When LiYb2Pt2 (Immm, orthorhombic) is calculated with r²SCAN, the ΔHf is -1.0 eV/atom.
We ran rev-vdW-DF2 on Hg3TaF6 (P-31m, trigonal) and found that its ΔHf is -2.3 eV/atom.
When Li2TiO3 (Cmc21, orthorhombic) is calculated with r²SCAN, the magnetic moment per atom is 0.0 μ_B/atom.
We ran PBEsol on Sn2Sb12P7 (P-3, trigonal) (wavelength: 633, thickness: 10) and found that its ⟨σ_abs⟩/V over the 400–700 nm band for a small sphere in H₂O is 8.7 μm² per μm³, its ⟨σ_abs⟩/V over the 700–1350 nm band for a small sphere in H₂O is 2.0 μm² per μm³ and its imaginary part of the interband dielectric function averaged over 800–2500 nm is 88.9.
When MoO2Br2 (Cc, monoclinic) is calculated with r²SCAN+rVV10 with independent particles and HSE06's gap, at 589 nm, the double refraction at 589 nm (if that is longer than the direct-gap wavelength) is 1.344 and the real part of the refractive index at 589 nm (provided the direct gap exceeds the photon energy) is 3.05.
We ran HSE06 on NiHfS2 (P3m1, trigonal) and found that its calculated direct gap Eg^dir is 1.23 eV.
We ran r²SCAN on BaP8 (P-1, triclinic) and found that its crystal density is 3.16 g/cm^3, its decomposition energy (negative if stable) is 3 meV/atom and its E_coh per atom is 3.64 eV/atom.
When A15 Nb3Sn (Pm-3n) is calculated with isotropic Eliashberg theory in PBEsol, the Tc (isotropic Migdal–Eliashberg) is 33.7 K. Measurements on it find a superconducting temperature of 18.3 K (maximum value).